Calculated properties

Within rev-vdW-DF2, the reaction Ru(acac)2(CO)2* → Ru(acac)(CO)2* + acac* on Ru(0001) precovered with 7.5 H per nm² (1.59 nm² cell, acac: acetylacetonate) (remark: this method missed its lab check on clean surfaces' barriers; the saddle is mainly another motion than the bond's breaking) is found to have a barrier height from the adsorbed reactant to the transition state of 0.67 eV. MoO(CH3)Cl3* → MoOCl3* + CH3* on Mo(111) was studied in optB88-vdW//rev-vdW-DF2 (remark: the same calculation in rev-vdW-DF2 missed its lab check; only an estimate, as no saddle converged; a reactant or product has no intact minimum; further bonds break past the saddle), where its barrier height from the adsorbed reactant to the transition state equals 0.97 eV.